First-principles data

HfCoSi (F-43m, No. 216) by PBEsol (remark: without LO-TO splitting) → highest-frequency Γ mode without LO–TO splitting 271 cm^-1
Ba2MnO3 (C2/c, No. 15) by rigid-ion Morse (force field) (remark: not the ground state; without LO-TO splitting) → highest-frequency Γ mode without LO–TO splitting 629 cm^-1